Relaxed structures from a DFT study of C on Si's site near the interface of SiO2 on the polar faces of 4H-SiC (model 3)

They can include metastable forms and reference structures, such as a clean host or a free molecule. Learned potentials proposed many of the starting structures, and made any amorphous part.

A periodic cell (C92H8O62Si118, charge +2), relaxed in r2SCAN:
280
Lattice="11.0972 0 0 -0.4268 11.089 0 -0.2774 0.1456 26.3739" pbc="T T T"
C 4.137 4.495 0.586
C 3.28 7.483 0.58
C 0.046 0.051 0.732
C 8.04 0.782 0.658
C 5.04 1.522 0.683
C 1.969 2.182 0.733
C 10.138 3.009 0.714
C 7.146 3.756 0.675
C 1.164 5.218 0.728
C 6.321 6.705 0.745
C 5.517 9.641 0.662
C 9.307 5.964 0.784
C 0.341 8.171 0.777
C 8.516 8.981 0.807
C 2.424 10.408 0.827
Si 3.727 2.749 1.21
Si 2.876 5.736 1.244
Si 9.78 1.26 1.255
Si 6.748 2.021 1.295
Si 0.735 3.495 1.314
Si 8.86 4.239 1.307
Si 5.861 4.978 1.288
Si -0.095 6.454 1.349
Si 8.038 7.202 1.325
Si 5.021 7.938 1.283
Si 4.198 10.881 1.262
Si 2.036 8.656 1.358
Si 10.237 9.444 1.387
Si 7.181 10.18 1.354
Si 1.634 0.542 1.601
C 3.734 2.758 3.148
C 9.739 1.273 3.188
C 6.738 2.017 3.189
C 0.757 3.496 3.214
C 8.867 4.234 3.205
C 5.871 4.978 3.183
C 2.896 5.727 3.163
C -0.086 6.457 3.238
C 8.026 7.215 3.217
C 5.02 7.938 3.185
C 2.049 8.664 3.248
C 7.174 10.161 3.231
C 4.18 10.885 3.184
C 10.185 9.424 3.27
C 1.624 0.541 3.396
Si 6.311 0.295 3.831
Si 8.45 2.506 3.818
Si 5.449 3.253 3.797
Si 2.47 3.997 3.803
Si 10.577 4.733 3.839
Si 7.589 5.473 3.817
Si 4.595 6.213 3.811
Si 1.621 6.941 3.849
Si 6.733 8.43 3.83
Si 3.753 9.166 3.84
Si 3.355 1.044 3.861
Si 0.321 1.79 3.885
Si 9.736 7.694 3.858
Si 0.777 9.883 3.923
Si 8.889 10.651 3.856
C 6.312 0.293 5.733
C 8.45 2.511 5.727
C 5.457 3.254 5.706
C 2.476 3.996 5.718
C 10.586 4.737 5.743
C 7.594 5.474 5.723
C 4.6 6.215 5.718
C 6.733 8.428 5.734
C 3.751 9.171 5.744
C 3.342 1.04 5.755
C 0.333 1.784 5.775
C 1.622 6.948 5.75
C 9.731 7.694 5.757
C 0.771 9.897 5.804
C 8.879 10.648 5.76
Si 6.738 2.021 6.331
Si 3.756 2.768 6.338
Si 8.879 4.241 6.339
Si 5.884 4.983 6.323
Si 2.899 5.719 6.346
Si 8.02 7.2 6.348
Si 1.624 0.547 6.378
Si 9.725 1.286 6.368
Si 0.771 3.511 6.359
Si -0.085 6.464 6.365
Si 5.027 7.937 6.351
Si 2.052 8.666 6.386
Si 10.154 9.413 6.392
Si 7.166 10.149 6.357
Si 4.184 10.89 6.362
C 6.738 2.019 8.228
C 3.752 2.764 8.232
C 8.89 4.247 8.239
C 5.886 4.986 8.22
C 8.025 7.206 8.243
C 1.621 0.544 8.285
C 9.732 1.287 8.261
C 0.779 3.511 8.265
C 2.894 5.721 8.251
C -0.082 6.475 8.27
C 5.022 7.937 8.255
C 2.047 8.67 8.289
C 10.155 9.419 8.295
C 7.165 10.144 8.26
C 4.175 10.887 8.258
Si 5.024 1.527 8.844
Si 7.176 3.752 8.822
Si 4.177 4.487 8.833
Si 6.32 6.717 8.848
Si 11.001 0.057 8.906
Si 8.024 0.785 8.855
Si 2.056 2.271 8.874
Si 10.169 3.01 8.868
Si 1.187 5.242 8.88
Si 9.306 5.983 8.865
Si 3.32 7.436 8.893
Si 0.339 8.196 8.926
Si 8.45 8.919 8.905
Si 5.454 9.661 8.883
Si 2.474 10.391 8.901
C 8.023 0.782 10.743
C 5.02 1.521 10.75
C 7.187 3.757 10.7
C 4.171 4.483 10.729
C 6.321 6.726 10.735
C -0.103 0.072 10.825
C 2.07 2.267 10.801
C 10.187 3.013 10.79
C 1.178 5.255 10.811
C 9.314 5.994 10.761
C 3.31 7.425 10.822
C 8.454 8.918 10.831
C 5.442 9.661 10.792
C 2.47 10.382 10.816
C 0.338 8.21 10.858
Si 6.743 2.028 11.282
Si 3.787 2.773 11.343
Si 8.9 4.269 11.32
Si 5.896 4.994 11.271
Si 1.621 0.527 11.402
Si 9.691 1.306 11.415
Si 0.809 3.523 11.365
Si 2.896 5.686 11.379
Si 8.019 7.176 11.425
Si 5.026 7.923 11.387
Si 7.158 10.153 11.391
Si 4.166 10.896 11.419
Si -0.111 6.492 11.456
Si 2.051 8.665 11.49
Si 10.149 9.449 11.484
C 6.714 2.017 13.103
C 5.866 5.007 13.088
C 8.908 4.288 13.155
C 1.634 0.502 13.295
C 4.995 7.879 13.27
C 7.132 10.145 13.278
C 4.152 10.935 13.349
C 9.675 1.372 13.353
C 3.738 2.902 13.4
C 1.232 3.443 13.377
C 2.873 5.443 13.381
C -0.142 6.569 13.374
C 8.005 7.145 13.364
C 10.141 9.512 13.443
C 2.662 3.917 13.466
C 2.081 8.617 13.452
Si 6.312 0.36 13.806
Si 0.377 1.738 13.795
Si 4.625 6.106 13.847
Si 8.285 2.691 13.874
Si 5.654 3.346 13.865
Si 7.504 5.309 13.882
Si 6.713 8.372 13.854
Si 3.287 1.089 13.954
Si 1.598 6.85 14.038
Si 9.672 7.788 14.004
Si 3.828 9.156 13.989
Si 0.805 9.912 14.038
Si 8.788 10.71 13.986
Si 10.272 5.032 14.096
O 0.536 4.183 14.352
C 7.132 3.773 15.108
O 6.451 0.586 15.424
O 0.139 1.865 15.42
O 4.822 5.929 15.46
H 9.676 7.783 15.485
O 6.671 8.261 15.478
O 3.09 1.093 15.611
O 4.195 9.165 15.619
O 8.486 10.73 15.632
O 9.772 5.119 15.663
O 1.66 6.963 15.683
O 0.975 10.175 15.694
H 7.116 3.784 16.194
Si 5.52 8.749 16.512
Si 7.117 11.101 16.47
Si 2.243 0.133 16.618
Si 0.13 2.072 16.945
Si 4.708 6.023 17.068
Si 10.27 4.883 17.173
Si 1.784 6.468 17.229
O 6.299 9.95 17.285
O 0.69 5.3 17.427
O 8.004 1.173 17.483
O 10.362 3.233 17.535
O 3.186 5.737 17.476
O 5.15 7.528 17.502
O 1.167 1.078 17.576
O 5.567 4.877 17.789
O 2.739 10.62 17.769
O 9.294 5.683 18.14
O 1.636 7.598 18.366
Si 7.641 1.667 18.973
O 7.083 3.181 18.964
Si 5.757 4.088 19.193
Si 2.632 10.522 19.4
O 10.445 7.726 19.528
O 4.5 3.138 19.57
Si 9.598 6.346 19.607
O 6.558 0.687 19.674
Si 0.9 8.165 19.719
O 1.226 9.761 19.728
O 9.043 1.613 19.784
O 3.888 9.599 19.844
O 3.08 0.926 20.041
O 8.163 6.7 20.196
O 5.995 5.172 20.36
O 10.452 5.193 20.378
O 5.838 7.816 20.561
Si 3.866 2.182 20.737
Si 6.725 6.511 20.895
Si 4.776 8.937 21.041
O 1.362 7.596 21.162
Si 6.299 0.608 21.294
Si 9.086 1.688 21.405
O 5.041 1.55 21.652
O 2.929 3.074 21.692
O 5.593 10.165 21.725
O 9.463 3.184 21.831
Si 10.383 4.505 21.851
O 10.141 0.633 21.997
O 7.62 1.254 21.965
O 3.764 8.203 22.045
O 2.836 5.715 22.087
Si 2.468 7.281 22.311
O 0.726 4.172 22.463
O 7.024 6.307 22.472
Si 2.335 4.265 22.614
O 9.628 5.587 22.754
O 8.739 9.622 23.248
Si 9.508 11.037 23.445
Si 8.252 5.972 23.469
O 2.003 7.594 23.863
O -0.119 11.003 24.107
O 2.764 4.166 24.183
O 8.657 7.267 24.321
O 9.032 0.833 24.442
Si 8.052 8.733 24.417
O 7.869 4.851 24.534
O 6.445 8.605 24.505
O 5.335 4.191 24.59
O 5.969 11.088 24.646
O 7.115 2.408 24.657
O 4.075 6.418 24.741
O 3.955 9.116 24.678
Si 3.164 7.738 25.049
Si 3.951 4.833 25.093
Si 7.596 0.979 25.178
Si 6.788 3.865 25.201
Si 5.386 9.667 25.179
Si 0.834 0.387 25.55
O 1.374 1.962 25.687
O 8.535 9.443 25.78
O 1.756 10.541 25.776
H 4.774 1.648 25.957
H 9.892 3.181 25.989
H 0.832 5.359 26.002
H 6.061 6.851 26.023
H 9.069 6.123 26.07
H 0.064 8.328 26.052

A periodic cell (C92H8O62Si118, charge +1, net moment 1 μB), relaxed in r2SCAN:
280
Lattice="11.0972 0 0 -0.4268 11.089 0 -0.2774 0.1456 26.3739" pbc="T T T"
C 4.138 4.508 0.596
C 3.288 7.494 0.571
C 0.051 0.063 0.727
C 8.044 0.799 0.652
C 5.042 1.536 0.68
C 1.972 2.195 0.732
C 10.142 3.022 0.708
C 7.146 3.774 0.66
C 1.168 5.232 0.725
C 6.325 6.719 0.742
C 5.521 9.656 0.656
C 9.309 5.977 0.773
C 0.345 8.183 0.771
C 8.522 8.995 0.801
C 2.428 10.42 0.821
Si 3.729 2.762 1.214
Si 2.879 5.75 1.246
Si 9.784 1.273 1.25
Si 6.75 2.037 1.288
Si 0.738 3.508 1.312
Si 8.86 4.252 1.298
Si 5.864 4.992 1.287
Si -0.092 6.466 1.344
Si 8.042 7.215 1.32
Si 5.025 7.952 1.279
Si 7.185 10.195 1.348
Si 4.202 10.894 1.259
Si 2.042 8.667 1.35
Si 10.241 9.457 1.383
Si 1.637 0.554 1.597
C 3.736 2.769 3.147
C 9.741 1.285 3.182
C 6.74 2.03 3.182
C 0.759 3.507 3.21
C 8.867 4.245 3.198
C 5.873 4.99 3.179
C 2.897 5.74 3.161
C -0.085 6.468 3.232
C 8.029 7.226 3.211
C 5.023 7.951 3.181
C 2.052 8.675 3.241
C 7.178 10.172 3.225
C 4.182 10.897 3.18
C 10.189 9.435 3.265
C 1.627 0.552 3.391
Si 6.314 0.307 3.828
Si 8.452 2.518 3.816
Si 5.451 3.264 3.797
Si 2.471 4.009 3.804
Si 10.577 4.745 3.836
Si 7.591 5.484 3.816
Si 4.597 6.225 3.809
Si 1.622 6.953 3.848
Si 6.736 8.441 3.828
Si 3.756 9.178 3.839
Si 3.357 1.055 3.861
Si 0.323 1.801 3.883
Si 9.738 7.705 3.855
Si 0.78 9.894 3.921
Si 8.892 10.662 3.852
C 6.315 0.302 5.729
C 8.45 2.52 5.724
C 5.458 3.263 5.704
C 2.476 4.006 5.714
C 10.585 4.747 5.737
C 7.594 5.484 5.72
C 4.601 6.224 5.712
C 1.623 6.958 5.746
C 6.736 8.436 5.731
C 3.753 9.182 5.742
C 3.343 1.051 5.753
C 0.332 1.794 5.769
C 9.732 7.703 5.752
C 0.774 9.906 5.799
C 8.882 10.656 5.753
Si 6.737 2.03 6.332
Si 3.756 2.779 6.343
Si 8.878 4.251 6.339
Si 5.881 4.992 6.327
Si 2.9 5.729 6.348
Si 1.624 0.558 6.377
Si 9.725 1.293 6.368
Si 0.77 3.521 6.359
Si -0.085 6.473 6.366
Si 8.023 7.208 6.35
Si 5.027 7.944 6.352
Si 2.054 8.675 6.389
Si 10.156 9.421 6.39
Si 7.17 10.157 6.355
Si 4.186 10.902 6.365
C 6.735 2.026 8.227
C 3.749 2.777 8.23
C 8.887 4.254 8.235
C 5.88 4.993 8.221
C 2.895 5.731 8.241
C 8.029 7.209 8.245
C 5.022 7.941 8.248
C 1.62 0.557 8.275
C 9.729 1.288 8.259
C 0.775 3.52 8.255
C -0.081 6.481 8.265
C 2.048 8.679 8.286
C 10.158 9.423 8.289
C 7.171 10.149 8.255
C 4.179 10.902 8.258
Si 7.17 3.76 8.82
Si 6.32 6.723 8.85
Si -0.089 0.057 8.902
Si 8.017 0.79 8.857
Si 5.019 1.548 8.859
Si 2.054 2.287 8.883
Si 10.167 3.014 8.862
Si 4.165 4.497 8.852
Si 1.193 5.248 8.882
Si 9.313 5.984 8.871
Si 3.318 7.44 8.904
Si 0.342 8.2 8.928
Si 8.457 8.923 8.908
Si 5.457 9.662 8.873
Si 2.473 10.407 8.895
C 7.173 3.764 10.699
C 4.155 4.499 10.739
C 6.327 6.728 10.732
C 8.01 0.784 10.754
C 5.005 1.555 10.768
C 2.055 2.29 10.789
C 10.173 3.005 10.768
C 1.184 5.253 10.78
C 9.329 5.986 10.78
C 3.304 7.429 10.825
C 8.466 8.914 10.834
C 5.452 9.655 10.766
C 2.471 10.412 10.792
C -0.517 11.146 10.821
C 0.346 8.211 10.858
Si 6.725 2.043 11.288
Si 8.888 4.252 11.3
Si 5.873 5.002 11.27
Si 1.628 0.563 11.412
Si 9.709 1.283 11.373
Si 3.746 2.81 11.434
Si 0.788 3.535 11.388
Si 8.027 7.17 11.428
Si 5.022 7.92 11.384
Si 7.159 10.138 11.391
Si 4.184 10.901 11.376
Si 2.875 5.686 11.45
Si -0.066 6.482 11.462
Si 2.061 8.703 11.472
Si 10.164 9.435 11.508
C 5.854 5.018 13.081
C 6.702 2.043 13.165
C 8.925 4.242 13.177
C 1.627 0.588 13.299
C 9.69 1.288 13.33
C 0.899 3.572 13.286
C 5 7.872 13.264
C 7.141 10.115 13.275
C 4.196 10.927 13.251
C 3.644 2.906 13.423
C 2.826 5.514 13.417
C -0.046 6.491 13.405
C 8.033 7.116 13.362
C 2.094 8.717 13.396
C 10.171 9.46 13.482
Si 8.399 2.564 13.623
Si 6.318 0.329 13.804
Si 0.339 1.837 13.825
Si 3.355 1.079 13.887
Si 5.562 3.387 13.897
C 2.39 3.925 13.879
Si 10.59 4.758 13.906
Si 7.516 5.306 13.866
Si 4.585 6.104 13.861
Si 6.721 8.337 13.858
Si 1.696 6.967 14.024
Si 9.725 7.686 14.027
Si 3.849 9.186 13.951
Si 8.795 10.639 14.008
Si 0.83 9.998 14.068
C 6.885 4.022 15.194
O 2.218 3.791 15.345
O 6.459 0.558 15.412
O 0.192 2.01 15.432
O 3.512 0.843 15.49
O 10.135 4.752 15.499
O 4.811 5.897 15.471
H 9.688 7.658 15.507
O 6.676 8.205 15.481
O 2.005 7.306 15.613
O 4.24 9.207 15.573
O 8.469 10.681 15.636
O 1.045 10.321 15.702
Si 1.251 2.834 16.349
H 7.059 3.866 16.255
Si 5.515 8.73 16.494
Si 7.115 11.081 16.475
Si 2.463 0.244 16.568
Si 10.582 4.982 17.041
Si 4.601 6.013 17.068
O 1.902 1.639 17.211
O 0.394 6.271 17.156
Si 1.864 6.849 17.166
O 6.305 9.914 17.279
O 0.423 3.719 17.416
O 7.922 1.183 17.474
O 3.053 5.798 17.458
O 5.073 7.523 17.476
O 5.424 4.864 17.82
O 2.705 10.582 17.813
O 9.404 5.373 18.075
O 1.88 7.848 18.433
O 6.997 3.177 18.95
Si 7.59 1.675 18.963
Si 5.692 4.095 19.219
O 10.544 7.596 19.424
Si 2.579 10.531 19.432
Si 9.662 6.216 19.473
O 6.529 0.68 19.687
O 4.45 3.162 19.66
Si 0.932 8.203 19.721
O 8.983 1.657 19.786
O 1.154 9.819 19.822
O 3.836 9.61 19.905
O 8.196 6.629 19.984
O 3.05 0.929 20.082
O 10.468 5.146 20.397
O 5.991 5.203 20.351
O 5.902 7.861 20.46
Si 3.837 2.161 20.792
Si 6.79 6.545 20.773
Si 4.793 8.912 21.015
O 1.384 7.618 21.168
Si 6.282 0.581 21.304
Si 9.047 1.699 21.398
O 5.025 1.513 21.685
O 5.597 10.133 21.736
O 2.919 3.02 21.795
O 9.393 3.192 21.866
Si 10.366 4.476 21.865
O 10.135 0.666 21.983
O 7.605 1.218 21.984
O 3.849 8.084 22.021
O 2.783 5.67 22.093
Si 2.491 7.254 22.293
O 7.132 6.414 22.353
O 0.691 4.1 22.499
Si 2.294 4.232 22.654
O 9.661 5.573 22.794
O 8.758 9.645 23.239
Si 8.267 6.017 23.427
Si 9.52 11.065 23.426
O 2.038 7.595 23.848
O -0.106 11.031 24.092
O 2.71 4.193 24.233
O 8.682 7.294 24.307
O 9.05 0.838 24.449
Si 8.073 8.757 24.408
O 7.76 4.938 24.488
O 6.467 8.632 24.506
O 7.173 2.445 24.645
O 5.284 4.121 24.598
O 5.973 11.119 24.647
O 4.103 6.411 24.745
O 3.976 9.12 24.666
Si 3.19 7.737 25.035
Si 3.934 4.83 25.105
Si 7.611 1.002 25.17
Si 6.768 3.885 25.181
Si 5.399 9.688 25.171
Si 0.839 0.402 25.542
O 1.379 1.975 25.686
O 8.554 9.457 25.777
O 1.761 10.556 25.77
H 4.772 1.665 25.955
H 9.896 3.191 25.983
H 0.839 5.371 25.999
H 6.066 6.863 26.02
H 0.067 8.34 26.046
H 9.066 6.138 26.058

A periodic cell (C92H8O62Si118, charge -2), relaxed in r2SCAN:
280
Lattice="11.0972 0 0 -0.4268 11.089 0 -0.2774 0.1456 26.3739" pbc="T T T"
C 4.122 4.507 0.595
C 3.273 7.494 0.566
C 0.035 0.06 0.729
C 8.03 0.797 0.654
C 5.025 1.535 0.682
C 1.957 2.196 0.729
C 10.127 3.02 0.71
C 7.128 3.773 0.665
C 1.154 5.231 0.724
C 6.311 6.719 0.743
C 5.508 9.651 0.657
C 9.294 5.975 0.776
C 0.33 8.183 0.775
C 8.507 8.994 0.808
C 2.414 10.42 0.822
Si 3.71 2.762 1.217
Si 9.769 1.273 1.264
Si 6.735 2.03 1.304
Si 0.725 3.508 1.323
Si 8.848 4.249 1.312
Si 5.845 4.997 1.299
Si 2.865 5.75 1.256
Si 8.026 7.213 1.329
Si 5.009 7.949 1.29
Si 4.191 10.891 1.274
Si -0.104 6.463 1.356
Si 2.031 8.666 1.361
Si 10.226 9.456 1.396
Si 7.169 10.196 1.361
Si 1.621 0.557 1.604
C 3.725 2.768 3.144
C 9.729 1.283 3.186
C 6.73 2.027 3.186
C 0.748 3.504 3.213
C 8.856 4.243 3.2
C 5.861 4.986 3.182
C 2.886 5.738 3.164
C -0.096 6.466 3.234
C 8.018 7.222 3.213
C 5.014 7.948 3.186
C 2.044 8.671 3.242
C 7.168 10.169 3.231
C 4.171 10.894 3.182
C 10.179 9.434 3.267
C 1.617 0.551 3.39
Si 6.301 0.306 3.834
Si 8.44 2.517 3.825
Si 5.443 3.258 3.811
Si 2.463 4.006 3.811
Si 10.567 4.742 3.844
Si 7.581 5.477 3.828
Si 4.588 6.221 3.817
Si 6.728 8.438 3.841
Si 3.747 9.177 3.846
Si 3.354 1.052 3.872
Si 0.313 1.798 3.891
Si 1.613 6.95 3.855
Si 9.729 7.702 3.867
Si 0.775 9.89 3.929
Si 8.882 10.659 3.861
C 6.314 0.298 5.73
C 8.45 2.515 5.726
C 5.456 3.259 5.708
C 2.476 4.001 5.714
C 10.583 4.742 5.738
C 7.593 5.48 5.723
C 4.602 6.219 5.715
C 1.624 6.952 5.747
C 6.736 8.431 5.735
C 3.754 9.175 5.744
C 3.343 1.047 5.755
C 0.332 1.788 5.771
C 9.73 7.698 5.756
C 0.774 9.902 5.798
C 8.882 10.652 5.754
Si 6.735 2.027 6.348
Si 5.881 4.986 6.342
Si 1.625 0.552 6.39
Si 9.724 1.289 6.38
Si 3.755 2.775 6.358
Si 0.769 3.516 6.37
Si 8.875 4.246 6.354
Si 2.9 5.722 6.361
Si -0.086 6.468 6.378
Si 8.02 7.203 6.366
Si 5.027 7.938 6.365
Si 2.053 8.672 6.399
Si 10.156 9.417 6.401
Si 7.168 10.153 6.367
Si 4.184 10.898 6.377
C 6.729 2.023 8.231
C 3.742 2.775 8.238
C 8.881 4.249 8.237
C 5.875 4.988 8.227
C 2.892 5.724 8.249
C 1.613 0.551 8.278
C 9.722 1.285 8.259
C 0.769 3.517 8.254
C -0.085 6.478 8.266
C 8.021 7.206 8.251
C 5.018 7.934 8.255
C 2.045 8.673 8.288
C 10.154 9.422 8.289
C 7.164 10.147 8.255
C 4.172 10.896 8.26
Si 7.164 3.756 8.843
Si 10.997 0.059 8.925
Si 8.012 0.789 8.874
Si 5.011 1.544 8.877
Si 2.043 2.281 8.896
Si 10.16 3.008 8.88
Si 4.166 4.492 8.879
Si 1.188 5.242 8.894
Si 9.307 5.981 8.883
Si 6.314 6.712 8.874
Si 3.313 7.435 8.92
Si 0.336 8.197 8.936
Si 8.452 8.924 8.918
Si 5.452 9.659 8.886
Si 2.466 10.403 8.905
C 7.169 3.76 10.706
C -0.109 0.065 10.829
C 8.001 0.782 10.751
C 4.992 1.551 10.766
C 2.041 2.284 10.782
C 10.165 3.001 10.767
C 4.159 4.495 10.764
C 1.18 5.247 10.783
C 9.322 5.986 10.769
C 6.318 6.713 10.752
C 3.297 7.424 10.833
C 8.459 8.917 10.821
C 5.444 9.649 10.769
C 2.459 10.406 10.797
C 0.338 8.212 10.856
Si 6.719 2.039 11.321
Si 8.887 4.247 11.333
Si 5.884 4.982 11.338
Si 1.609 0.562 11.419
Si 9.68 1.297 11.438
Si 0.773 3.523 11.397
Si 8.025 7.172 11.437
Si 5.021 7.912 11.399
Si 7.157 10.144 11.395
Si 4.176 10.902 11.384
Si 3.732 2.803 11.457
Si 2.874 5.675 11.466
Si -0.08 6.478 11.459
Si 2.054 8.695 11.482
Si 10.151 9.443 11.51
C 6.698 2.026 13.131
C 8.945 4.248 13.148
C 5.884 4.986 13.15
C 1.613 0.575 13.304
C 0.891 3.563 13.294
C 8.036 7.13 13.34
C 5 7.864 13.273
C 7.138 10.116 13.27
C 4.182 10.917 13.258
C 9.651 1.317 13.357
C 3.601 2.899 13.406
C 2.82 5.499 13.429
C -0.05 6.494 13.386
C 2.092 8.699 13.412
C 10.165 9.46 13.483
Si 6.317 0.35 13.772
Si 0.296 1.822 13.819
Si 6.734 8.34 13.835
Si 3.342 1.085 13.874
Si 8.284 2.674 13.923
C 2.375 3.901 13.861
Si 10.576 4.753 13.869
Si 7.573 5.273 13.947
Si 4.602 6.076 13.86
Si 5.619 3.33 14.002
Si 1.676 6.943 14.016
Si 9.714 7.683 14.008
Si 3.85 9.177 13.953
Si 8.793 10.672 13.992
Si 0.818 9.99 14.059
C 7.202 3.747 15.155
O 6.43 0.508 15.4
O 0.194 1.961 15.438
O 2.201 3.761 15.372
O 3.495 0.842 15.488
O 10.249 4.797 15.499
O 4.791 5.938 15.483
H 9.694 7.637 15.493
O 6.687 8.23 15.469
O 1.906 7.239 15.639
O 4.219 9.169 15.593
O 8.469 10.669 15.638
O 1.04 10.296 15.71
H 7.211 3.757 16.238
Si 1.234 2.799 16.346
Si 7.108 11.071 16.444
Si 5.53 8.73 16.482
Si 2.453 0.234 16.55
Si 10.596 4.939 17.055
Si 4.644 6.029 17.067
O 1.888 1.61 17.232
Si 1.878 6.824 17.196
O 6.307 9.915 17.288
O 0.368 3.631 17.442
O 0.458 6.163 17.374
O 7.901 1.167 17.471
O 3.108 5.835 17.518
O 5.138 7.526 17.5
O 5.463 4.863 17.813
O 2.709 10.58 17.808
O 9.387 5.368 18.062
O 1.884 7.886 18.427
Si 7.585 1.656 18.948
O 7.015 3.167 18.997
Si 5.711 4.098 19.204
Si 9.667 6.227 19.438
O 10.533 7.624 19.434
Si 2.578 10.539 19.414
O 6.515 0.676 19.692
O 4.461 3.171 19.658
Si 0.931 8.22 19.708
O 8.979 1.612 19.779
O 1.154 9.836 19.833
O 3.833 9.621 19.913
O 8.202 6.64 19.975
O 3.055 0.935 20.08
O 5.994 5.21 20.345
O 10.467 5.171 20.392
O 5.911 7.873 20.468
Si 3.841 2.171 20.779
Si 6.797 6.55 20.759
Si 4.792 8.919 21.012
O 1.382 7.632 21.161
Si 6.274 0.588 21.303
Si 9.042 1.689 21.385
O 5.019 1.524 21.689
O 5.589 10.14 21.743
O 2.917 3.031 21.78
O 9.399 3.187 21.829
Si 10.361 4.481 21.845
O 10.123 0.661 21.991
O 7.597 1.227 21.982
O 3.85 8.082 22.013
O 2.772 5.677 22.083
O 7.134 6.411 22.34
Si 2.485 7.263 22.288
O 0.687 4.102 22.48
Si 2.289 4.238 22.646
O 9.649 5.552 22.799
O 8.739 9.643 23.241
Si 8.254 6.009 23.427
Si 9.5 11.063 23.438
O 2.031 7.603 23.839
O -0.127 11.027 24.1
O 2.701 4.194 24.221
O 8.672 7.293 24.292
O 9.024 0.842 24.444
Si 8.056 8.753 24.414
O 7.737 4.931 24.48
O 6.451 8.626 24.5
O 7.15 2.443 24.647
O 5.268 4.122 24.592
O 5.961 11.112 24.644
O 4.082 6.407 24.734
O 3.967 9.117 24.655
Si 3.178 7.738 25.044
Si 3.92 4.828 25.115
Si 7.59 1.002 25.185
Si 6.747 3.882 25.195
Si 5.386 9.683 25.184
Si 0.82 0.398 25.556
O 1.352 1.975 25.678
O 8.535 9.454 25.776
O 1.746 10.557 25.765
H 4.755 1.662 25.957
H 9.882 3.189 25.986
H 0.821 5.371 25.999
H 6.055 6.861 26.022
H 9.055 6.133 26.062
H 0.05 8.343 26.051
